Crystal  Symmetry  Case  Functional  Remark  Result
Ti₂S₃  P3̄1c, no. 163  neutral interstitial sulfur (Sᵢ), 40-atom cell  DFT-PBEsol  -  density of states within about 0.4 eV of the Fermi energy 0.541 states/eV per atom
beta-MoB₂  R3̄m, no. 166  substitutional palladium on the molybdenum site (PdMo), 7.14% Pd  HISS  -  density of states within about 0.4 eV of the Fermi energy 0.187 states/eV per atom
HfMoSb  I4/mmm, no. 139  -  DFT-PBEsol  -  density of states within about 0.4 eV of the Fermi energy 0.406 states/eV per atom; Hill shear modulus 40.36 GPa; Young's modulus (Voigt–Reuss–Hill average) 107.9 GPa; C11 182.0 GPa; C12 30.47 GPa; C13 92.30 GPa
Ti₃Ta₂C₄  C2/m, no. 12  substitutional lead on the tantalum site (PbTa), 1 in 6  DFT-PBEsol  -  density of states within about 0.4 eV of the Fermi energy 0.322 states/eV per atom
Mo₃ReS₇Te  Pm, no. 6  neutral sulfur vacancy defect (VS) (site 1 of 7), 24-atom cell  rVV10  -  density of states within about 0.4 eV of the Fermi energy 0.172 states/eV per atom; net spin magnetisation per cell 0.000 μB; max. atomic spin moment ms 0.000 μB
YAlSi  P31m  neutral Y vacancy, 54-atom cell  HISS  -  density of states within about 0.4 eV of the Fermi energy 0.326 states/eV per atom
Fe₃Si  Fm3̄m, no. 225  substitutional copper on the silicon site (CuSi), 25% Cu  rMGGAC  -  density of states within about 0.4 eV of the Fermi energy 0.710 states/eV per atom; spin polarization near EF -52.27 %; net spin magnetisation per cell 29.16 μB; max. atomic spin moment ms 2.609 μB
TaTi₂SnSe₈  P3m1, no. 156  substitutional bismuth on the titanium site (BiTi) (site 2 of 2), 16.7% Bi  OFR2  -  density of states within about 0.4 eV of the Fermi energy 0.341 states/eV per atom
CoPt2Ni9  P4/mmm  Ga substituting for Pt, 1 in 8  DFT-r2SCAN  -  density of states within about 0.4 eV of the Fermi energy 1.018 states/eV per atom; spin polarization near EF -69.37 %; net spin magnetisation per cell 37.07 μB; max. atomic spin moment ms 2.091 μB
Rh₂AgSi  P4/mmm, no. 123  substitutional gallium on the silicon site (GaSi), 1 in 8  DFT-HSE06  -  density of states within about 0.4 eV of the Fermi energy 0.345 states/eV per atom
AgRa₂ReS₄O₂  I4/mmm, no. 139  -  OFR2  -  density of states within about 0.4 eV of the Fermi energy 0.346 states/eV per atom
Hf₁₀PtSb₅  C2, no. 5  neutral hafnium vacancy defect (VHf) (6-fold site), 32-atom cell  HISS  -  density of states within about 0.4 eV of the Fermi energy 0.496 states/eV per atom
TiV₃O₈  P1, no. 1  substitutional aluminum on the vanadium site (Al(V)) (site 1 of 3), 1 in 9  DFT-PBEsol  doubtful: it relaxed to a cell whose proportions differ from the given one's by over 8%  density of states within about 0.4 eV of the Fermi energy 0.380 states/eV per atom; spin polarization near EF 80.65 %; net spin magnetisation per cell 7 μB; max. atomic spin moment ms 0.841 μB
CsAgCl₃  I4/mmm, no. 139  -  r2SCAN+SOC  doubtful  density of states within about 0.4 eV of the Fermi energy 0.228 states/eV per atom
AlB2-type ZrB₂  -  -  rev-vdW-DF2  -  density of states within about 0.4 eV of the Fermi energy 0.104 states/eV per atom
Nb  Fd3̄m, no. 227  -  OFR2  -  density of states within about 0.4 eV of the Fermi energy 1.041 states/eV per atom